Calculated properties

## strontium gallium telluride SrGa2Te4 (Cccm, orthorhombic)
G0W0 from r2SCAN (with r2SCAN's spin-orbit coupling added) results
calculated lowest direct energy gap at the G0W0 level including spin–orbit interaction: 1.57 eV
lowest direct bandgap relative to the fundamental bandgap (one-shot GW with spin-orbit interaction): 0.34 eV

## calcium indium oxide Ca2In2O5 (Pnma, orthorhombic), (001) slab
r2SCAN results
specific surface energy: 1.1 J m⁻²

## lithium titanium tin oxide Li4Ti3Sn2O12 (C2/c, monoclinic), temperature: 300
r2SCAN results
c-axis phonon thermal conductivity κph at T = 300 K (Boltzmann transport equation, r²SCAN meta-GGA): 2.22 W/mK

## barium bismuth oxide Ba10Bi4O3 (I4/mmm, tetragonal)
r2SCAN results
modulus of elasticity in shear: 19 GPa
E: 49 GPa

## rubidium gold telluride RbAuTe2 (P4/mbm, tetragonal), (110) slab
r2SCAN+rVV10 results
specific surface energy: 0.3 J m⁻²

## calcium tin fluoride Ca3SnF2 (Cmcm, orthorhombic)
r2SCAN results
bulk modulus B: 45 GPa

## Zr2Ni6Cu intermetallic (C2/m, monoclinic), (26-1) slab, no spin
r2SCAN results
specific surface energy: 2.3 J m⁻²

## WAl (P4/nmm)
r2SCAN results
volume: 15 Å3/atom

## indium selenide In6Se7 (P21/m, monoclinic)
r2SCAN+rVV10 results
visible light transmittance of a film 10 nm thick: 41 %
plasmonic FOM (−Re ε/Im ε) at 633 nm: 0.00
633 nm reflectivity: 36 %
difference in reflectivity between polarization directions at a wavelength of 633 nm: 4 points
mean imaginary relative permittivity ε″ due to interband transitions in the 800–2500 nm range: 1.5
mean absorption cross section per unit volume of a small sphere in water at wavelengths from 700 to 1350 nm: 1.13 μm² per μm³

## magnesium titanium fluoride MgTiF6 (R-3, rhombohedral)
r2SCAN+rVV10 results
theoretical density: 3.14 g/cc
energy relative to the most stable decomposition products: -55 meV atom⁻¹
atomisation energy per atom: 5.29 eV per atom

## MoCr4 intermetallic (I4/m, tetragonal)
r2SCAN results
maximum local magnetic moment: 2.32 μ_B
μ0M: 0.00 T
absolute spin polarisation at the Fermi level: 0.00 %
energy gain of the FM state over the most stable alternative spin configuration: -226 meV per magnetic atom

## Th5BS4 (I4/m, tetragonal)
r2SCAN results
modulus of elasticity in shear: 51 GPa
E: 134 GPa